Simulation summary

Calculations on the (110) surface of Ru2GeSi in Fm-3m (6.3 Å film) with TM yield a work function of 4.8 eV.
With PBEsol, we obtain for the monoclinic Co<sub>2</sub>Pt<sub>2</sub>Ni<sub>3</sub>(100) surface in No. 12 (slab thickness = 12.0 Å) a work function of 4.8 eV.
Calculations on the rhombohedral VMo<sub>6</sub>(10-11) surface in No. 166 (slab thickness = 3.7 Å) with LDA yield a work function of 4.4 eV.
Calculations on the orthorhombic WMo<sub>2</sub>Ge<sub>6</sub>(010) surface in No. 71 (slab thickness = 8.2 Å) with HSEsol yield a work function of 4.6 eV.
With LDA, we obtain for the tetragonal TiTaIr<sub>2</sub>(110) surface in No. 123 (slab thickness = 4.1 Å) a work function of 4.7 eV.
With r2SCAN+SOC, we obtain for the orthorhombic PdAu(100) surface in No. 51 (slab thickness = 9.3 Å) a work function of 5.3 eV.
With r2SCAN+SOC, we obtain for the monoclinic Ag<sub>3</sub>Sn<sub>4</sub>(001) surface in No. 12 (slab thickness = 11.1 Å) a work function of 4.2 eV.
With r2SCAN, we obtain for the (10-10) surface of MgPdF6 in R-3 (7.2 Å film) a work function of 9.0 eV.